Task: estimate the r2SCAN+rVV10 result for Ba2ZrS4 [No. 11].
Answer: electron band mass 0.75 m0

Task: estimate the r²SCAN result for CeUSbN2 [I4mm].
Answer: volume 19.4 Å³/atom